gaseous P(NH2)3, name: triaminophosphine / ωB97M-V//ωB97X-D3(BJ) / N 2p weight in the hole orbital created by vertical ionization: 38 % / P 3p weight in the hole orbital created by vertical ionization: 36 % / P 3s weight in the hole orbital created by vertical ionization: 15 % / H 1s weight in the hole orbital created by vertical ionization: 5 % / root-mean-square radius of the orbital emptied on vertical ionisation: 1.7 Å